First-principles data

Within PBE0-D3(BJ) on r2SCAN+rVV10 geometries, the reaction Si-O + HF → Si-F + H-O of one molecule with one Si-O bond in amorphous organosilicate dielectric (SiCOH) with a CH$_{2}$ bridge fraction of 0.25 (model composition Si$_{32}$C$_{16}$O$_{48}$H$_{32}$) (at one 1.63 Å bond picked as typical, with the attacked Si bonded to 4 O, and the leaving O to 2 Si at an angle of 128° to the bond) (remark: the glass is a bond-switching model) is found to have a theoretical band gap E$_{g}$ at Γ of the pristine host (no molecule present) of 7.17 eV, a theoretical E$_{g}$ (supercell, Γ, pre-reaction complex) of 7.16 eV, a theoretical Γ-point band gap of the cell at the transition state of 7.12 eV and a theoretical Γ-point band gap of the product supercell of 7.12 eV.